Simulation summary

[r2SCAN meta-GGA] Fe3GaGe2 in P6/mmm, (0001) surface, ending in Fe3Ga over 2 Ge: WF = 5.2 eV
[HSE06 hybrid DFT] RbTmS2 (10-14) in R-3m, S termination above RbTm, from the bulk band edges (remark: 4f levels left out): conduction band minimum below the vacuum level = 1.9 eV
[r2SCAN meta-GGA] Ba3Fe2PtO9 (100) in C2/m, half a layer of Fe termination above Fe and Ba2O6: WF = 4.2 eV
[HSE06 hybrid DFT] (Ni0.75Fe0.25)2GeO4 in Fd-3m, chemically disordered alloy: computed band-gap energy = 2.0 eV
[r2SCAN meta-GGA] Cu2O in Pn-3m, Mg migration by the interstitial mechanism, cuprite, charge +2 (remark: The lowest form's or the saddle's largest moves, in the smaller cell and then in HSE06, add up to over 0.8 Å, so HSE06's value is less sure): 3D migration energy barrier E_m = 0.39 eV
[r2SCAN meta-GGA] HfCuSi2 (100) in P4/nmm, HfCuSi2 termination above HfCuSi2: outward relaxation of surface Hf atoms relative to the slab center = -0.11 Å, outward relaxation of surface Cu atoms relative to the slab center = -0.04 Å
[HSE06 hybrid DFT] SmTiO3Cl (100) in C2/m, O termination above TiCl, from the bulk band edges (remark: 4f levels left out): E_vac − E_VBM = 8.6 eV
[r2SCAN with HSE06 band edges] Mo2O4(P2O7) in Pnma, Sb incorporated on the Mo sublattice (Sb_Mo), site 4c at -0.0 0.25 0.22: photoluminescence linewidth at 300 K for recombination of a valence-band hole with the defect in charge state -1 = 0.73 eV
[r2SCAN meta-GGA] Zr5AlPb2 in I4/mcm, neutral Pb vacancy defect (Vac_Pb), Pb-rich: formation energy before relaxation = 3.53 eV, change in total magnetization = -0.5 μB
[r2SCAN with HSE06 band edges] Zr2WO4(PO4)2 in Pbcn, interstitial O, in the growth that favours it most: energy of formation for net charge +2 with the electron chemical potential at the VBM = 1.78 eV, energy of formation for net charge +1 with the electron chemical potential at the VBM = 1.42 eV, energy of formation for net charge 0 with the electron chemical potential at the VBM = 2.58 eV, energy of formation for net charge -1 with the electron chemical potential at the VBM = 5.25 eV, energy of formation for net charge -2 with the electron chemical potential at the VBM = 8.21 eV
[r2SCAN meta-GGA] CuB2S4O16 (100) in P-1, O termination above O: average surface stress (f_xx + f_yy)/2 (positive in tension) = 0.2 N/m
[r2SCAN+rVV10] LaSbP (P content 24.4%) in Fm-3m, chemically disordered alloy: ΔE_f = -1.6 eV/atom